Calculated properties

Q: What does DD-PBE0 on HSE06 geometries give for the (In(Sn) + In(Sn)) complex in cassiterite (tin dioxide) (charge 0, spin 1, about Cs symmetry, nucleus: Sn with 6 O at 2.01 to 2.16 Å, 5.13 Å from the atom with the most spin) (remark: the isotropic part lacks core polarization)?
A: The a_iso(¹¹⁹Sn) is 61.3 MHz and the anisotropic ¹¹⁹Sn hyperfine coupling constant b (A∥ = a + 2b) is 2.90 MHz.